Computed values

| crystal | space group | method | modulus of rigidity (G) [GPa] | Young's modulus E [GPa] |
|---|---|---|---|---|
| trigonal HgSb₂ | P3̄m1, No. 164 | r2SCAN+rVV10 | 17 | 43 |
| orthorhombic Y₂Co₂Zn | Immm, No. 71 | GGA-PBEsol | 38 | 102 |
| cubic Cd₆RhO₈ | Fm3̄m, No. 225 | r²SCAN | 48 | 129 |
| orthorhombic BaCu₂SnSe₄ | Ama2, No. 40 | r2SCAN+rVV10 | 23 | 58 |
| monoclinic In₂Ga₄O₉ | C2/m, No. 12 | r2SCAN+rVV10 | 67 | 176 |
| hexagonal TiMoN₂ | P6₃/mmc, No. 194 | r²SCAN | 138 | 363 |
| Ba2Co2AlF11 | P32 | r2SCAN+U | 24 | 64 |
| orthorhombic LaTiO3 | Pnma | r2SCAN+U | 66 | 174 |
| orthorhombic SrMgIn₂ | Pnma, No. 62 | r2SCAN+rVV10 | 27 | 67 |
| monoclinic Ba₂V₃O₉ | P2₁, No. 4 | r²SCAN | 31 | 77 |
| monoclinic Gd₂W₄O₁₅ | P2₁/c, No. 14 | r2SCAN+U | 28 | 71 |
| orthorhombic Ba₄Ag₃Mn₂O₄Se₄ | Ibam, No. 72 | r²SCAN | 37 | 94 |
| tetragonal PdAu | I4₁/amd, No. 141 | r²SCAN | 47 | 129 |
| tetragonal CsTlMnCl₄ | P4/nmm, No. 129 | r2SCAN+U+rVV10 | 7 | 20 |
| cubic AgCdCr₄Se₈ | F4̄3m, No. 216 | r²SCAN | 18 | 50 |
| tetragonal ordered Hg₀.₅Zn₀.₅SnAs₂ | I4̄, No. 82 | r2SCAN+rVV10 | 30 | 77 |
| tetragonal DyCuOSe | P4/nmm, No. 129 | r2SCAN+rVV10 | 44 | 115 |
| tetragonal DyAgTe₂ | P4̄2₁m, No. 113 | r²SCAN | 23 | 58 |
| orthorhombic ScCuIn₂ | Cmcm, No. 63 | r2SCAN+rVV10 | 43 | 112 |
| orthorhombic Ti₃CN₂ | Immm, No. 71 | r²SCAN | 208 | 502 |
| cubic Ba₃Pt₄In₄ | I4̄3m, No. 217 | r²SCAN | 14 | 38 |
| orthorhombic Ba₂AuIn₅ | Cmcm, No. 63 | r²SCAN | 21 | 54 |
| tetragonal Cu₂MgSnTe₄ | I4̄, No. 82 | r2SCAN+rVV10 | 20 | 52 |
| WMn2B4 | Immm | r²SCAN | 210 | 503 |